When C17H14O4 [P-1] is calculated with r2SCAN+rVV10, the average Bader charge of C is 0.21 e, the average Bader charge of H is 0.07 e and the average Bader charge of O is -1.15 e.
We ran r2SCAN meta-GGA on Ni4ZnAl3 [P4/mmm] and found that its average Bader charge of Ni is -1.48 e, its average Bader charge of Zn is 0.20 e and its average Bader charge of Al is 1.90 e.
When Zr3TaFe8 [R3m, #160] is calculated with r2SCAN meta-GGA, the average Bader charge of Zr is 1.37 e, the average Bader charge of Ta is 0.62 e and the average Bader charge of Fe is -0.59 e.
We ran r2SCAN meta-GGA on La3Ni2Au4 [C2/m, #12] and found that its average Bader charge of La is 1.61 e, its average Bader charge of Ni is -0.41 e and its average Bader charge of Au is -1.00 e.
We ran r2SCAN+rVV10 on Na3Ca3AlAs4 [P6_3mc, #186] and found that its average Bader charge of Na is 0.81 e, its average Bader charge of Ca is 1.41 e, its average Bader charge of Al is 1.99 e and its average Bader charge of As is -2.16 e.
We ran r2SCAN+rVV10 on SrSbAs [P2_1/m, #11] and found that its average Bader charge of Sr is 1.40 e, its average Bader charge of Sb is -0.55 e and its average Bader charge of As is -0.85 e.
We ran r2SCAN+U on SrCe2O4 [Pnma, #62] and found that its average Bader charge of Sr is 1.58 e, its average Bader charge of Ce is 2.04 e and its average Bader charge of O is -1.42 e.
We ran r2SCAN meta-GGA on monoclinic Ba2BiTaO6 and found that its average Bader charge of Ba is 1.59 e, its average Bader charge of Bi is 1.94 e, its average Bader charge of Ta is 2.98 e and its average Bader charge of O is -1.35 e.